Calculated properties

Formula & Space group & Case & experimental value & Functional & Remark & Result \\
\hline
Cu$_{3}$PS$_{2}$Se$_{2}$ & Pmn2$_{1}$, orthorhombic & Bi$_\text{Se}$ center (site 1 of 2), 1 in every 8 substituted & - & HSE06 & - & computed max. energy gap near E$_{F}$ 0.539 eV; computed energy of the lowest unoccupied state relative to the highest occupied state 0.539 eV; total spin moment m$_{s}$ of the cell 1 Bohr magnetons; maximum local spin moment 0.300 Bohr magnetons \\
Bi$_{4}$S$_{2}$Se & R$\bar{3}$m, rhombohedral & S$_\text{Se}$ (q = 0) center, 28-atom simulation cell & - & r²SCAN+D3(BJ) & - & density of states within about 0.4 eV of the Fermi energy 0.176 states/eV per atom \\
CoGeLi$_{2}$S$_{4}$ & Pc, monoclinic & P$_\text{S}$ center (site 1 of 4), 1 in every 16 substituted & - & r²SCAN50 & - & computed max. energy gap near E$_{F}$ 4.397 eV; computed energy of the lowest unoccupied state relative to the highest occupied state 4.397 eV; total spin moment m$_{s}$ of the cell 13 Bohr magnetons; maximum local spin moment 2.749 Bohr magnetons \\
PbSe$_{2}$Sr & P4/mmm, tetragonal & In$_\text{Pb}$ center, 1 in every 8 substituted & - & sX-LDA & - & total spin moment m$_{s}$ of the cell 1 Bohr magnetons; maximum local spin moment 0.380 Bohr magnetons \\
AsAu$_{2}$O$_{8}$P & P$\bar{4}$, tetragonal & - & - & r²SCAN & - & computed energy gap 2.04 eV \\
AlNi$_{5}$Se$_{2}$ & I4/mmm, tetragonal & - & - & r²SCAN+D3(BJ) & - & density of states within about 0.2 eV of the Fermi energy 0.502 states/eV per atom \\
Ni$_{4}$Zn & R$\bar{3}$m, rhombohedral & (10$\bar{1}$1)-oriented surface, 8.6 Å thick film & - & r²SCAN & - & work function φ 4.46 eV \\
monoclinic YScMn2CSi2 & Cm, No. 8 & - & - & r²SCAN & - & lattice parameter a 10.41 Å; lattice parameter b 3.738 Å; cell parameter along the c axis 6.764 Å \\
Mg15Rh3Cu2Hg & C2/m & - & - & PET-OMAD-S (machine-learned potential) & - & frequency of the highest optical mode at Γ in the computed cell 332.5 cm^-1; ΔH$_{mix}$ relative to Mg$_{5}$RhCu (P4/mmm) and Mg$_{5}$RhHg (P4/mmm) 0.679 meV/atom \\
Sr6LiMgPd6 & C2/m & - & - & r²SCAN & - & D$_{calc}$ 5.499 g/cm3; ⟨d$_{NN}$⟩ 2.893 Å; lattice parameter a 11.24 Å; lattice parameter b 4.414 Å; cell parameter along the c axis 14.56 Å; conventional-cell β 90.31 ° \\
AgInTe2 & Pna21 & (010) surface, 13.6 Å film & - & N12-SX & - & ionization potential (IP) 5.33 eV \\
NiS$_{6}$Ti$_{3}$ & R$\bar{3}$, rhombohedral & (11$\bar{2}$0)-oriented surface, 5.8 Å thick film & - & r²SCAN+rVV10 & - & ionization potential (IP) 5.27 eV \\
SrCu3O4 & Pm-3n & Ga substituting for Cu, 1 in 12 & - & r²SCAN & - & lattice parameter a 5.682 Å; mean dopant-site bond length (CN = 4) 1.952 Å; ΔV$_{atom}$/V$_{atom}$ 0.981 % \\
BaSr & P-3m1 & (10-10) surface, 11.0 Å film & - & r²SCAN+SOC & - & computed energy gap 0.00 eV \\
Ga$_{2}$YZn$_{4}$ & Cmmm, orthorhombic & (110)-oriented surface, 11.6 Å thick film & - & PBEsol & - & density of states within about 0.2 eV of the Fermi energy 0.344 states/eV per atom \\
A15 triniobium germanide & Pm$\bar{3}$n, cubic & Co$_\text{Ge}$ center, 1 in every 8 substituted & - & r²SCAN & - & substitution energy 1.53 eV \\
Ti2Ga & I4/mmm & Al substituting for Ga, 1 in 9 & - & BEEF-vdW & - & density of states within about 0.4 eV of the Fermi energy 0.855 states/eV per atom \\
HfNiRhZn & I$\bar{4}$m2, tetragonal & (100)-oriented surface, 8.1 Å thick film & - & HSE06 & - & computed energy gap 0.00 eV \\
Cu$_{2}$Ga$_{2}$SSe$_{4}$Zn & Cm, monoclinic & - & - & r²SCAN & - & mean interatomic distance between sulfur and its 4 nearest neighbouring atoms 2.312 Å; mean interatomic distance between selenium and its 4 nearest neighbouring atoms 2.428 Å \\
Al$_{6}$N$_{5}$P & P31m, trigonal & V$_\text{N}$ (q = 0) center (site 2 of 2), 36-atom simulation cell & - & r²SCAN & - & total spin moment m$_{s}$ of the cell 1 Bohr magnetons; maximum local spin moment 0.083 Bohr magnetons \\
MgCdI4 & P2/m & - & - & HSE06+D3 & - & volume per atom 36.5 Å^3/atom \\
Nb2Fe & I4/mcm & - & - & LDA & doubtful: it includes the strain energy of another functional's geometry & enthalpy of formation -0.13 eV atom⁻¹ \\
Ru$_{6}$Ti$_{5}$Zn & C2/m, monoclinic & Hf$_\text{Ti}$ center (site 2 of 3), 1 in every 10 substituted & - & optB88-vdW & doubtful: it includes the strain energy of another functional's geometry & substitution energy -0.03 eV \\
silicon sesquitelluride (Si$_{2}$Te$_{3}$) & P$\bar{3}$1m, trigonal & - & Si2Te3 (P-31c): formation enthalpy -18.3 kcal/mol, or -0.159 eV/atom (mass spectrometry of vapour) & rev-vdW-DF2 & - & enthalpy of formation 0.02 eV atom⁻¹ \\